Computed values

Calculations on the reaction Ir(acac)(CO)2* + O* → Ir(CH3C(O)CHC(CH2)O)(CO)2* + OH* on Ir(100) (acac: acetylacetonate) with harmonic transition-state theory on RPBE//rev-vdW-DF2 (remark: no saddle was found on the path) yield a log10 of the forward rate constant in s⁻¹ (200 °C, per site at unit coverages) of 3.7, a log10 of the forward rate constant in s⁻¹ (300 °C, per site at unit coverages) of 5.2, a log10 of the forward rate constant in s⁻¹ (400 °C, per site at unit coverages) of 6.3 and a log10 of the backward rate constant in s⁻¹ (300 °C, per site at unit coverages) of -0.7. With harmonic transition-state theory on optB88-vdW//rev-vdW-DF2, we obtain for the reaction CHNC* → CH* + CN* on Sc/Si-terminated ScSi(010) (axes c < a < b) (remark: the same calculation in rev-vdW-DF2 missed its lab check on barriers) a log10 of the forward rate constant in s⁻¹ (200 °C) of 4.5, a log10 of the forward rate constant in s⁻¹ (300 °C) of 6.0, a log10 of the forward rate constant in s⁻¹ (400 °C) of 7.1 and a log10 of the backward rate constant in s⁻¹ (300 °C, per site at unit coverages) of -5.0.